With LDA, we obtain for the perovskite phase of SrTiO3 ((111) film clamped to the lattice of SrIrO3, space group Cc, pseudocubic axes a ≤ b ≤ c) (remark: not checked against measurements) a unit cell parameter a of 3.869 Å, a b-axis lattice constant of 3.871 Å, a lattice constant c of 3.871 Å, a cell volume per formula unit of 57.96 Å3, an average M–X–M angle between connected octahedra of 170.1 deg and a max(abs(α − 90°), abs(β − 90°), abs(γ − 90°)) of 0.7 deg. With r2SCAN+rVV10, we obtain for the reaction O-H* + HfCp(NMe2)3 → O-Hf(C5H5)(NMe2)2* + HNMe2 (HfCp(NMe2)3 = (cyclopentadienyl)tris(dimethylamido)hafnium) at a full inhibitor layer of aniline (bound by aniline + OH* → C6H6N* + H2O; 4.2 per nm²), less one molecule per cell, on amorphous HfO2 with 6.7 OH/nm² (1.19 nm² cell) (remark: a surface atom is drawn up, over an unknown barrier; an unconfirmed saddle; one patch of a glass that a learned potential made) a reacting H-N distance at the transition state of 1.06 Å, a reacting Hf-O distance at the transition state of 3.18 Å, a reacting O-H distance at the transition state of 1.59 Å and a reacting Hf-N distance at the transition state of 2.32 Å. With DD-RSH-CAM, we obtain for interstitial Pt in rutile SnO2 (P42/mnm) (remark: a further charge may be stable; a lower state may be missing; this method missed its lab check) a highest thermodynamically stable charge state of 4 e and a lowest stable charge state of 0.00 e. Calculations on the band of the umbrella of CH3 bonded to N (mixed with the antisymmetric deformation of CH3 bonded to N; 4 modes per cell) at the reacting site before the step O-H* + O-Hf(C5H5)(NMe2)2* → (O)2Hf(C5H5)(NMe2)* + HNMe2 (earlier: HfCp(NMe2)3 binds at O-H and loses NMe2 as HNMe2) on amorphous SiO2 with 4.1 OH/nm² (1.5 nm² cell) with r2SCAN+rVV10 (remark: not checked against measurements; one small patch, and a learned potential made the glass) yield an IR intensity per cell from the dynamic dipole normal to the surface of 1.5 km/mol. Calculations on an O atom (bonded to 2 In, 1 Ga and 1 Zn; 2.27 Å from the defect) at interstitial H (charge -1; as a hydroxyl; nearest metals Zn at 2.4 Å, Ga at 2.5 Å, In at 2.5 Å, In at 2.8 Å and Ga at 3.2 Å) in amorphous InGaZnO4 of low density (5.53 g/cm³) with r²SCAN (remark: not checked against measurements; a learned potential made the glass; metals trap two of the electrons, and in HSE06 such forms are almost never as stable as charge +1; includes a lasting rearrangement of the glass; without the cell's charged background, about 0.2 eV higher per unit of positive charge; with the core hole its sign may differ) yield an initial-state chemical shift of the O 1s binding energy from its mean in the defect-free film of 0.29 eV and a defect-induced initial-state shift in the O 1s binding energy of the same atom of -0.04 eV. Calculations on the gas-phase dissociative electron attachment e⁻ + MoCl4(NEtMe) → MoCl4⁻ + NEtMe with B2GP-PLYP-D3(BJ)//ωB97X-D3(BJ) (remark: not checked against measurements) yield a thermochemical threshold at 0 K of -0.55 eV. Calculations on the reaction CHNH* → CNH* + H* on Sc/Si-terminated ScSi(010) (axes c < a < b) with harmonic transition-state theory on rev-vdW-DF2 (remark: this method missed its lab check on barriers) yield a log10(k1/s⁻¹), forward step, T = 200 °C of 5.1, a log10(k1/s⁻¹), forward step, T = 300 °C of 6.5, a log10(k1/s⁻¹), forward step, T = 400 °C of 7.5 and a log10(k_rev/s⁻¹) at 300 °C, per site at unit coverages of 5.7. With CCSD(T)//ωB97X-D3(BJ), we obtain for the gas-phase dissociative ionization e⁻ + GeMe2I2 → GeMeI2 + CH3⁺ + 2 e⁻ (remark: not checked against measurements) a thermochemical threshold at 0 K of 13.04 eV. With PBE0-D3(BJ) on r2SCAN+rVV10 geometries, we obtain for one H2 molecule in amorphous Si44O66 (SiOₓ, x = 1.5) (remark: not checked against measurements; the glass is a bond-switching model) a median permeation barrier over 5 cells (highest point on the lowest-barrier path through the glass, relative to the free gas) of 0.28 eV and a median diffusion barrier over 5 cells (highest point on the lowest-barrier path through the glass, relative to the lowest-energy site) of 0.45 eV. Calculations on LuPt (Pnma) (r2SCAN structure, axes b < c < a) with r2SCAN+SOC yield an areal ballistic conductance for transport normal to the (001) plane of 0.350 ×10¹⁵ S/m², an areal ballistic conductance for transport normal to the (100) plane of 0.445 ×10¹⁵ S/m², an areal ballistic conductance for transport normal to the (010) plane of 0.523 ×10¹⁵ S/m², an areal ballistic conductance for transport normal to the (110) plane of 0.508 ×10¹⁵ S/m², an areal ballistic conductance for transport normal to the (101) plane of 0.385 ×10¹⁵ S/m² and an areal ballistic conductance for transport normal to the (011) plane of 0.451 ×10¹⁵ S/m². With HISS, we obtain for a Ge dangling bond (backed by three Ge) with added H near the interface of SiO2 on Ge(001) (0.7 Å into the Ge from interface 1) (remark: one site in one model; a lower structure may be missing; not checked against measurements) a ΔE_pass (molecular H2 reference, EF at Ge midgap, negative if exothermic) of -0.69 eV. With ωB97X-D3(BJ), we obtain for gaseous C2F4 (name: tetrafluoroethylene) a R_C–F of 1.318 Å and a d(C–C) of 1.319 Å. Calculations on gaseous CCl2I (name: dichloroiodomethyl radical) with ωB97M-V//ωB97X-D3(BJ) (remark: not checked against measurements) yield a vertical ionisation energy (VIE) of 8.07 eV, a VEA of 1.00 eV, an adiabatic electron affinity (AEA) of 2.15 eV and an anion vertical electron detachment energy (VEDE) of 3.13 eV. With transition-state theory on r2SCAN+rVV10, we obtain for one NH3 molecule in sp²-bonded amorphous BN (at one cell's bottleneck, in a ring of 7 B and 7 N atoms, centred 1.29 Å from the nearest atom of the undisturbed glass, closest contact N to B 1.45 Å) (remark: not checked against measurements; the glass is a bond-switching model; bonds of the glass change; for the intact gas, which may also react with the glass; a lower path may be missing; uncertain by an order of magnitude or more; a real film may be far more permeable) a decadic logarithm of the gas permeability coefficient in mol·m⁻¹·s⁻¹·Pa⁻¹ for that cell at infinite dilution and 200 °C of -49.5 and a decadic logarithm of the gas permeability coefficient in mol·m⁻¹·s⁻¹·Pa⁻¹ for that cell at infinite dilution and 400 °C of -39.6. With LC-ωPBE-D3(BJ)/SMD//B3LYP-D4, we obtain for aqueous Si–Si hydrolysis of the silicon model cluster SiH2(OH)–SiH3 (3 further explicit waters, in pure water, an alternative to the lowest path found, associative path) (remark: this method missed its lab check) a Gibbs energy of activation at 25 °C taken as the largest increase from the reactants or any preceding minimum of 122.3 kJ/mol. With transition-state theory on r2SCAN+rVV10, we obtain for the reaction HfCp(NMe2)3 → C11H22HfN3* + H* (by C-H scission; HfCp(NMe2)3 = (cyclopentadienyl)tris(dimethylamido)hafnium) at a full inhibitor layer of benzenethiol (bound by PhSH → C6H5* + S* + ½ H2; 2.0 per nm²) on bare (110) face of tungsten (1.48 nm² cell, gas at 10 Pa) (remark: not checked against measurements; a product has no bond to the surface, and might desorb; with estimated vibrations) a log10 kr (reverse reaction, kr in s⁻¹) at 250 °C of 10.1.